one Zr atom on free-standing monolayer InSe with one Se vacancy in the upper face was studied in rev-vdW-DF2 on r2SCAN+rVV10 geometries (remark: the same calculation in r2SCAN+rVV10 missed its lab check), where its binding energy at the most stable site, relative to the free atom (positive = bound) equals 5.67 eV, its penetration transition-state energy vs. free atom equals -4.09 eV, its most favourable site energy, adatom on the perfect sheet taken as zero equals -3.24 eV and its transition-state energy for passing through the sheet, relative to an adatom on the pristine sheet equals -1.67 eV. Within r2SCAN+rVV10, interstitial hydrogen near the interface between amorphous SiO2 and monolayer MoS2 (interface 2, 0.4 Å deep in monolayer MoS2, binds 1 O when in charge state +1 and 1 S when in charge state -1) (remark: one site in one model; a metastable level in HSE06; includes a wider rearrangement of the stack; the same calculation in HSE06 missed its lab check) is found to have a CTL (+1/0) referenced to the VBM of single-layer MoS2 of 1.71 eV. wurtzite GaN with 8.33% In on the cation sublattice ((0001) film, -1% biaxial strain, one Ga44In4N48 SQS, lowest-barrier unconstrained switching path found, 48 f.u.) was studied in HSE06 on r2SCAN+rVV10 geometries (remark: not checked against measurements), where its polarization switching barrier equals 114.9 meV per formula unit. Within PBEsol molecular dynamics, one impact of a neutral 25 eV C atom on pristine (-111) facet of m-HfO2 (normal incidence (θ = 0°), target point 0.1 Å from the highest Hf atom, passing 1.69 Å from O at top level and 0.10 Å from Hf 0.9 Å beneath the top, slab held at 0 K) (remark: not checked against measurements; one trajectory, not a mean) is found to have a final number of broken substrate bonds of 0.00. Within transition-state theory with Eckart tunneling on ωB97M-V//ωB97X-D3(BJ), RhH(CO)3 + PH3 → RhH2(PH2)(CO)3 (gas phase, oxidative addition) (remark: this method missed its lab check on rates; may be far slower at low pressure) is found to have a log10 of the high-pressure-limit rate constant (cm³ molecule⁻¹ s⁻¹) at 100 °C of -14.9, a log10 of the high-pressure-limit rate constant (cm³ molecule⁻¹ s⁻¹) at 200 °C of -14.6, a log10 of the high-pressure-limit rate constant (cm³ molecule⁻¹ s⁻¹) at 300 °C of -14.4 and a log10 of the high-pressure-limit rate constant (cm³ molecule⁻¹ s⁻¹) at 400 °C of -14.2. Within rev-vdW-DF2//r2SCAN+rVV10, the reaction (O)2Al(OiPr)* + H2O → (O)2Al(OH)* + iPrOH (co-reactant's ligand exchange; following O-H* + AlMe2(OiPr) → O-AlMe(OiPr)* + CH4 and then O-H* + O-AlMe(OiPr)* → (O)2Al(OiPr)* + CH4; the grafted Al is bonded to two O, one OH and one Si of the surface) on OH-terminated amorphous SiO2 (4.1 OH nm⁻²) (lateral cell size 1.45 nm²) (remark: not checked against measurements; one patch of a glass that a learned potential made) is found to have a net energy change from isolated reactants to isolated products of 0.26 eV, an energy of the separated products relative to the separated reactants for the best site identified of 0.07 eV, a reaction energy from isolated reactants to adsorbed products (before desorption) of -1.45 eV and an E_des of the gas-phase product of 1.71 eV. An ordered alloy with Si on 1 of 16 Ru sites in Ru in P63/mmc (neutral Ru15Si cell of symmetry P-6m2, in tension along [0001], other stresses relaxed) was studied in r²SCAN (remark: run without spin, though a magnetic state lies lower at the highest stress), where its stored elastic energy at 11.2% elongation equals 203.5 meV atom⁻¹, its stored elastic energy at 12.5% elongation equals 242.7 meV atom⁻¹ and its stored elastic energy at 15% elongation equals 311.8 meV atom⁻¹. An O atom (bonded to 2 In and 2 Zn at 1.96 to 2.24 Å) in a-InZnO (In:Zn = 1:2) (defect-free quenched configuration #3) was studied in LAK on r2SCAN geometries (remark: such values missed their lab check; a learned potential made the glass), where its C_Q (e²qQ/h) of ¹⁷O equals 2.61 MHz. Within r2SCAN on HSE06 geometries, Mo_Al in sapphire (aluminium oxide) (charge -1, spin 1, about C3 symmetry, nucleus: Mo with 6 O at 2.10 to 2.12 Å, part of the defect and with the most spin) is found to have a net unpaired spin inside the atomic Voronoi polyhedron of 1.590 electrons. Within optB88-vdW//rev-vdW-DF2, Si2H6* → 2 SiH3* over I-covered, Si-terminated Mo3Si(110) at an I density of 5.9 nm⁻² (lateral cell area: 1.35 nm²) (remark: the same calculation in rev-vdW-DF2 missed its lab check on clean surfaces' barriers; an adsorbed state may be short-lived; the layer rearranges into a higher form than its reference, and a lower one may exist) is found to have an Ea of the reverse step, with the products adsorbed apart as the reference of 0.88 eV. The recoil ejection of H from the surface of H-passivated Si(110) (initially one H per top-layer Si) with HF added at a coverage of 3.2 nm⁻² (H bonded to 1 surface Si atom and 0.03 Å lower than the highest atom, initial velocity along the outward normal, 1.25 nm² supercell, T = 0 K) was studied in RPBE on r2SCAN geometries (remark: the same calculation in r2SCAN missed its lab check on differences between elements' cohesive energies), where its neutral H removal energy at frozen geometry equals 3.71 eV. Hf-for-Ni substitution in amorphous Ni60Nb40 (avg. over sites) was studied in RPBE on r2SCAN geometries (remark: not checked against measurements; a learned potential made the glass; only 2 sites gave a value), where its E_sub with μ_Hf and μ_Ni set to the bulk elements equals 0.91 eV. Within HSE06 on r2SCAN geometries, a Ga atom (bonded to 4 O; 3.83 Å from the defect) at interstitial H (charge +1; as a hydroxyl; nearest metals Zn at 2.5 Å, Ga at 2.5 Å, Ga at 2.6 Å, Zn at 2.6 Å and Ga at 2.7 Å) in In-Ga-Zn oxide (amorphous, 1:4:1 metal atomic ratio) (remark: such values missed their lab check; a learned potential made the glass) is found to have a ⁷¹Ga NMR quadrupolar coupling parameter C_Q of 20.0 MHz. Within PBEsol on rescaled r2SCAN geometries, a free-standing 0.62 nm diameter [0001] nanowire of Pt2Al3 in P-3m1 (10 atoms per repeat, as Al6Pt4) is found to have a broadened density of states at the Fermi level (EF in the band gap) of 0.0383 states/(eV atom). Within RPBE//r2SCAN+rVV10, the etch step (*N)2Si(OH)2 + H2O(g) + H2O(g) → (*N)Si(OH)3 + *NH + H2O(g) (H2O breaking the Si-N back bond, with a second H2O as the proton's relay; once the site has reacted with 1 H2O) on a-Si3N4 with 4.3 NH2/nm² and 4.3 NH/nm² (1.16 nm² slab cell, reaction at the Si with starting bonds of 1.65 and 1.66 Å to O and 1.74 and 1.74 Å to N, of which the 1.74 Å one is cleaved) (remark: r2SCAN+rVV10 missed its lab check on barriers; its edge-sharing tetrahedra may be unusually reactive; one patch of a glass that a learned potential made; one site of one small amorphous model; the surface is metastable, as it has a lower form) is found to have a reaction barrier measured from the adsorbed initial state of 1.34 eV, a ΔE‡ measured from the separated reactants of 1.01 eV and an activation energy of the reverse reaction starting from the adsorbed products of 0.88 eV. neutral W–O bond hydrolysis in WO2(OH)–OWO2OH (WO3 cluster model) in water (pure-water hydrolysis, 6 explicit water molecules added) was studied in ωB97M-V/C-PCM//B3LYP-D4 (remark: this method missed its lab check; the metal has fewer neighbors than in many solids, so may react far more easily than its film; the metal may hold too few waters; ωB97M-V's barriers on metals are below measured ones; forms with a further bridge, which can be much lower, were left out), where its Δ‡G at 25 °C (greatest increase from the reactants or any preceding local minimum) equals 65.3 kJ/mol and its per-bond log10 TST rate (rate in s⁻¹) in water alone at T = 25 °C equals 1.4. An ordered monolayer of the carboxylic acid C11H5F17O2 (R-COOH → RCOO* + ½ H2, R = 1H,1H,2H,2H-perfluorodecyl) on adsorbate-free NiAl(110) (surface density 2.89 molecules per nm², 1 in each cell) was studied in optB88-vdW on rev-vdW-DF2 geometries (remark: not checked against measurements; noisy by about 0.05 eV), where its work function of the bare surface equals 4.90 eV. An In atom (bonded to 6 O; 2.30 Å from the defect) at an O vacancy with one H 4.2 Å away (charge +1; as H on metal; the missing O was bonded to 3 In and 1 Zn; the metals nearest to the vacant site are In at 2.0 Å, In at 2.3 Å, In at 2.5 Å, Zn at 2.6 Å and Zn at 2.6 Å) in a-InZnO (In:Zn = 1:1) was studied in r²SCAN (remark: such values missed their lab check, which had only other elements; a learned potential made the glass; the sign means little, as η is near 1), where its ¹¹⁵In nuclear quadrupole coupling constant (C_Q) equals 152 MHz and its EFG asymmetry parameter η equals 0.97. Within r2SCAN on HSE06 geometries, the Al_Zr–V_O complex in monoclinic zirconium oxide in #14 (charge 0, spin 1/2, on the O site with 3 Zr at a mean 2.09 Å, about C1 symmetry, nucleus: O with 4 Zr at 2.16 to 2.28 Å, 2.23 Å from the atom with the most spin) (remark: in a test radical the isotropic part was over 25% off the all-electron value) is found to have a ¹⁷O hyperfine coupling (Axx + Ayy + Azz)/3 of -7.47 MHz and a ¹⁷O anisotropic HFCC A_aniso (A∥ = A_iso + 2A_aniso) of -1.50 MHz. Within r2SCAN ΔSCF, the nearest metal to an H on metal at an O vacancy holding one H (charge -1; with two electrons trapped on metals) in In-Ga-Zn oxide (amorphous, 1:1:2 metal atomic ratio) (remark: not checked against measurements; a learned potential made the glass; some sites may ionize in a larger cell; some sites include a lasting rearrangement of the glass; most sites are probably less stable than at charge +1) is found to have a Zn 2p ΔBE spread (1σ over the 18 selected sites that are Zn) of 0.32 eV. An O atom (bonded to 4 Zn; 2.80 Å from the defect) at interstitial H (charge +1; as a hydroxyl; nearest metals Zn at 2.3 Å, Zn at 2.5 Å, Zn at 2.5 Å, Zn at 2.5 Å and In at 2.6 Å) in a-InZnO (In:Zn = 1:3) was studied in r²SCAN (remark: not checked against measurements; a learned potential made the glass; without the cell's charged background, about 0.2 eV higher per unit of positive charge; with the core hole its sign may differ), where its O 1s XPS binding energy shift (initial-state approximation) referenced to the mean of all O sites in the defect-free film equals 0.38 eV and its defect-induced initial-state shift in the O 1s binding energy of the same atom equals 0.18 eV. Within PBE0-D3(BJ)/SMD//B3LYP-D4, the aqueous oxidation of the Si-Si bond of SiH(SiH3)F-SiH3 (a cluster model of silicon) by H2O2 with NH3 (3 further explicit waters, etchant at 1 mol/L, its parts already together, multistep oxidation) (remark: this method missed its lab check; no saddle was found, so a constrained structure stands in for it) is found to have a ΔG‡(TS1) vs. separated reactants (Si–O formation + H transfer, 25 °C) of 36.9 kJ/mol. The etch step (*NH)(*O)SiF2 + HF(g) + HF(g) → (*NH)SiF3 + *OH + HF(g) (HF breaking the Si-O back bond, with a second HF as the proton's relay; once the site has reacted with 1 HF) on amorphous Si2N2O terminated with 1.7 NH2, 3.4 OH and 3.4 NH groups per nm² (Si site (starting bonds F 1.58, F 1.60, O 1.62, N 1.68 Å) whose 1.62 Å bond is broken, cell area 1.18 nm²) was studied in r2SCAN+rVV10 (remark: its edge-sharing tetrahedra may be unusually reactive; one patch of a glass that a learned potential made; one site of one small amorphous model; the surface is metastable, as it has a lower form), where its new Si-F bond length in the product equals 1.63 Å and its new O-H bond length in the product equals 0.99 Å. the reaction Al(Cp)* → Al* + (Cp)* on Al/Ru-terminated RuAl(110) was studied in harmonic transition-state theory on r2SCAN+rVV10//rev-vdW-DF2 (remark: the same calculation in rev-vdW-DF2 missed its lab check on barriers; the slab's lower magnetic state isn't used), where its log₁₀(k_−1/s⁻¹), reverse step, per site with θ = 1 for each reacting adsorbate, T = 300 °C equals 6.2 and its log10 γ at 300 °C, γ = reaction probability per gas-surface collision equals 0.0. Within LAK with a full core hole on r2SCAN geometries, an O atom (neighbours Ga at 1.78 Å (which has 4 O), In at 2.04 Å (5 O), In at 2.13 Å (5 O)) in In-Ga-Zn oxide (amorphous, 1:3:2 metal atomic ratio) (defect-free, melt-quenched sample 8, broadened by 1 eV, energy scale aligned to the experimental peak of ZnO) (remark: not checked against measurements; a learned potential made the glass) is found to have an O K-edge XANES peak height (absolute cross section, peak 1 of 3) of 0.80 Mb, a cross section at the 2nd of 3 maxima in the O K-edge NEXAFS of 0.78 Mb and a maximum cross-section of the 3rd of 3 peaks in the O K-edge absorption spectrum of 1.00 Mb. An O atom (neighbours Ga at 1.89 Å (which has 4 O), Zn at 1.91 Å (4 O), Zn at 1.98 Å (4 O), Zn at 2.08 Å (4 O)) in a-GaZnO (Ga:Zn = 1:5) (defect-free, melt-quenched sample 2, broadened by 1 eV, energy scale aligned to the experimental peak of ZnO) was studied in r2SCAN with half a core hole (remark: such values missed their lab check; a learned potential made the glass), where its rising-edge energy at 0.25 Mb in the O K-edge absorption spectrum equals 532.61 eV, its centre of gravity of the oxygen K-edge X-ray absorption spectrum over 528–548 eV equals 539.39 eV, its O K-edge XANES peak energy (peak 1 of 2) equals 537.5 eV and its energy of the 2nd of 2 peaks in the O K-edge XANES equals 545.7 eV. Within r²SCAN, Sn diffusion via vacancies in wolfram in #223 (on the W sublattice, in a pair with one W vacancy) is found to have a net Bader charge of the Sn atom in the transition state of -0.29 e, a μ(Sn) at the transition state of 0 Bohr magnetons, a transition-state relaxation volume of -2.7 Å³ and a nearest tin-tungsten distance at the transition state of 2.79 Å. Within RPBE on rescaled r2SCAN geometries, the Mn_Rh-O_i pair in metallic rhodium in #225 (supercell size: 108 sites) (remark: not checked against measurements; only an order of magnitude, with no vibrational entropy) is found to have a log10 of the equilibrium association constant K = [XY]/([X][Y]) in dilute solution at 100 °C (pair and free-solute concentrations per host atom) of 9.5 and a log10 of the equilibrium association constant K = [XY]/([X][Y]) in dilute solution at 400 °C (pair and free-solute concentrations per host atom) of 5.5. Within B3LYP-D4/C-PCM, the aqueous cleavage of the Ga-N bond of GaCl2(H2O)-NHGa(OH)2(H2O) (a cluster model of GaN) by HCl (3 further explicit waters, etchant at 1 mol/L, its parts already together, a path on which the metal first binds the new group) (remark: this method missed its lab check; the metal has fewer neighbors than in many solids, so may react far more easily than its film; the metal may hold too few waters; ωB97M-V's barriers on metals are below measured ones; forms with a further bridge, which can be much lower, were left out) is found to have a ΔG at 25 °C from the lower to the upper of the two points defining the ωB97M-V barrier of 71.3 kJ/mol. Within ωB97X-D3(BJ), the SiHCl3 + CH3CH2OH → SiHCl2OCH2CH3 + HCl protolysis transition state in the gas phase (via the spin-singlet route) is found to have a H-Cl distance (forming bond) of 1.72 Å and a Mayer bond order of the incipient H···Cl bond of 0.38. Within GGA-PBEsol, the band of the antisymmetric Zn-O stretch of O bonded to Mo and three Zn (the lower in wavenumber of 2 such; one mode per cell) at the reacting site after the step MoO2Cl2 → MoO2Cl* + Cl* on bare wurtzite ZnO(10-10) (A_cell = 1.3 nm²) (remark: not checked against measurements; the product may have lower forms; less sure, as it couples to atoms that were held; rough, from few k-points) is found to have an in-plane infrared intensity Ix + Iy per cell of 350 km/mol. H2/Al-terminated Al3Ta(110) with an H precoverage of 21.5 nm⁻² (lateral cell area: 1.4 nm²) was studied in rev-vdW-DF2 (remark: this method missed its lab check on clean surfaces; the layer is metastable), where its adsorption energy (negative values indicate binding) equals -0.09 eV and its change in E_ads with respect to the pristine surface (positive = less strongly bound) equals -0.03 eV.